First-principles data

According to r²SCAN, Fe₂₅Al₂ in R3̄m, #166 (far pair) has a shortest Al···Al pair distance d_min of 4.473 angstrom. According to r²SCAN, Ga₁₉Al₂Cu₃Ba₆ in P2, #3 (far pair) has a shortest Al···Al pair distance d_min of 5.163 angstrom. According to r²SCAN, AlZn5SeTe5 in Aem2 (middle pair) has a shortest Al···Al pair distance d_min of 5.966 angstrom. According to r²SCAN, Sn₅AlZr₁₀ in C2, #5 (middle pair) has a shortest Al···Al pair distance d_min of 4.408 angstrom.